Computed values

* HgZnSeS (R3m): SevenNet-l3i5 (machine-learned potential) Hill shear modulus 15.91 GPa, E_Hill 43.05 GPa, elastic stiffness constant C11 68.55 GPa, elastic stiffness constant C12 35.35 GPa, elastic stiffness constant C13 34.70 GPa, elastic stiffness constant C33 96.39 GPa
* B2 IrAl(110) slab, 10.6 Å thick film: PBE mean density of states in a window of roughly ±0.2 eV centred on E_F 0.321 states/eV per atom
* PtNiAl2(100) slab (Pmn21, #31), 4.1 Å thick film: PBE ⟨d_NN⟩ 2.489 Å, slab thickness between the outermost nuclei 2.134 Å, shortest nearest-neighbor distance 2.446 Å
* cadmium telluride, thin film exposing the (10-10) face, thickness of about 12 Å, with substitution of the outermost Te by Se: PBE0@PBE ionization potential (IP) 6.4 eV
* 2H-vanadium disulfide, free-standing 2D crystal, 1 layer thick: PBE+D3(BJ) ionization potential (IP) 5.9 eV
* ZrN (P63/mmc), (10-10) surface, 5.5 Å film: PBE (remark: doubtful: it includes the strain energy of another functional's geometry) specific surface energy 1.4 J/m^2
* Ti2PtNiSi2 (P21/m, #11): MACE-MPA-0 (machine-learned potential) (remark: without LO-TO splitting) highest-frequency Γ mode without LO–TO splitting 378 1/cm
* TiTaNb2C4 (P4mm), (110) surface, 11.1 Å film: LDA calculated E_g 0.0 eV